{"formula": "Ga3AlN4", "sg": "Pm", "case": "(010) surface, ending in Ga2N2 over GaAlN2, from the bulk band edges", "xc": "DFT (r2SCAN)", "valence band maximum below the vacuum level [eV]": 6.14}
{"formula": "CrCe2N3(001) surface", "sg": "Immm", "case": "top layer N, then Ce", "xc": "DFT (r2SCAN)", "μ_loc (topmost Cr atoms) [μB]": 2.05}
{"formula": "C15H10Cl2O", "sg": "P-1", "xc": "r2SCAN+rVV10 with HSE06 band edges", "p-type Fermi-level pinning energy relative to the valence band maximum [eV]": 1.67, "depth of the n-type pinning level below EC [eV]": -0.02}
{"formula": "Mo3.75Ta1.25Si3", "sg": "I4/mcm", "case": "random alloy", "xc": "DFT (r2SCAN)", "mixing enthalpy ΔH_mix [meV per atom]": -9.0, "Ω (regular solution model) [eV per shared site]": -0.077, "crystal density [g/cm^3]": 9.53, "relative volume deviation from Vegard's law [%]": 0.0}